First-principles data

| Formula | Case | Functional | Remark | Isotropic ²⁹Si hyperfine parameter A_iso [MHz] | Axial spin-dipolar term b of the ²⁹Si A-tensor (A∥ = a_iso + 2b) [MHz] |
|---|---|---|---|---|---|
| diamond cubic Si | C–N complex (C_Si–N_i), charge 0, spin 1/2, about C1 symmetry, nucleus: Si with 4 Si at 2.35 to 2.37 Å, 5.09 Å from the atom with the most spin | r2SCAN on HSE06 geometries | the isotropic part lacks core polarization | -35.8 | -1.95 |